Calculated properties

HSE06 run on CoLaGeN(100) surface (space group P4/nmm, no. 129), film 9.6 angstroms in thickness finished: E_vac − E_F = 2.97 eV
r2SCAN run on GaIr2YCa(010) surface (space group Imm2, no. 44), film 8.6 angstroms in thickness finished: E_vac − E_F = 3.47 eV
r2SCAN run on TaSi2C3(11-20) surface (space group P3m1, no. 156), film 7.0 angstroms in thickness finished: E_vac − E_F = 4.24 eV
r2SCAN+rVV10 run on Cu2Co3(10-11) surface (space group R-3m, no. 166), film 6.4 angstroms in thickness finished: E_vac − E_F = 4.59 eV
v2-sregTM run on TiPt3, (100) film, about 8 Å thick finished: E_vac − E_F = 4.86 eV
r2SCAN run on Al5Pd4Mn(110) surface (space group P4/mmm, no. 123), film 6.4 angstroms in thickness finished: E_vac − E_F = 4.70 eV
r2SCAN-L run on AlAg5(10-10) surface (space group P-62m, no. 189), film 17.1 angstroms in thickness finished: E_vac − E_F = 4.08 eV
HISS run on YAgAl4Ge2 (space group R-3m), (11-20) surface, 10.5 Å film finished: E_vac − E_F = 4.37 eV
PBEsol run on Hf4BiAsP2 (space group P-6m2), (11-20) surface, 9.3 Å film finished: E_vac − E_F = 4.03 eV
HISS run on Sn2Ni3Cu2(010) surface (space group Cm, no. 8), film 9.7 angstroms in thickness finished: E_vac − E_F = 4.51 eV
HSE06 run on Sn2Pd4La(001) surface (space group P4_2/mnm, no. 136), film 6.3 angstroms in thickness finished: E_vac − E_F = 3.79 eV
HSEsol run on ε-SnCu3(001) surface (space group Pmmn, no. 59), film 4.8 angstroms in thickness (remark: doubtful) finished: E_vac − E_F = 4.59 eV